First-principles data

DFT (r2SCAN) gives AlGaMgSe2STe (P1) a calculated energy band gap of 2.5 eV.
DFT (LDA) predicts that the Ir4BaSi4(0 0 1) surface (I4/m) (slab thickness = 6.1 Å) has a D(E) averaged from about 0.2 eV below to about 0.2 eV above EF of 0.655 states/eV per atom.